When the reaction O-H* + GaCl3 → O-GaCl2* + HCl on amorphous HfO$_2$ surface with an OH density of 6.7 nm⁻² (cell footprint 1.19 nm²) is calculated with r2SCAN+rVV10 (remark: not checked against measurements; one patch of a glass that a learned potential made), the reaction energy between isolated reactants and isolated products is -0.84 eV.

We ran optB88-vdW//r2SCAN+rVV10 on the reaction O-H* + Ru(EtCp)2 → O-Ru(EtCp)* + EtCpH (Ru(EtCp)2 = bis(ethylcyclopentadienyl)ruthenium) at a full inhibitor layer of (dimethylamino)trimethylsilane (bound by SiMe3(NMe2) + H* → SiC3H9* + C2H7N; 2.8 per nm²) on wurtzite CoO(0001) with 5.7 bridging OH per nm² (a model of cobalt's native oxide) (1.40 nm² cell) (remark: not checked against measurements; from a constrained structure, not a true saddle; this method nearly closes the oxide's gap) and found that its TS energy relative to separated reactants is 4.78 eV, its E$_a$ from the adsorbed state is 5.60 eV and its shift of the transition-state energy by the inhibitor, inhibited less uninhibited surface, each at its best site is 4.15 eV.